MoN (Pnma), Pd_Mo center / r2SCAN (remark: not checked against measurements; the perfect host can distort, which makes this less sure) / dissolution energy of Pd with elemental bulk Pd and Mo as reference states: 2.99 eV